Computed values

## Ba2Au4Zn3Ga [P-4m2, #115], +4.5% biaxial strain in the (001) plane
DFT (r2SCAN) results
remark: doubtful
energy relative to the unstrained cell: 18.06 meV/atom